Cd3O4Pb [I4mm, No. 107] was studied in rVV10, where its unit cell dimension a equals 6.084 angstrom, its cell length c equals 7.497 angstrom, its mass density equals 7.282 g/cm3 and its average nearest-neighbour interatomic distance equals 2.268 angstrom.

Within PET-OMat-S (machine-learned potential), beta-BFe (biaxial ε∥ = -2.25%, (001) plane) is found to have a strain-induced change in total energy of 11.69 meV per atom and an avg. in-plane stress (+ = tension) of -10.70 GPa.

Within HSE06, colquiriite-type CaCrF6Li is found to have a calculated Eg of 6.03 eV.

NaHHf2O5 [Cm] was studied in SCAN, where its hole effective mass (harmonic mean over directions) equals 1.673 m_e.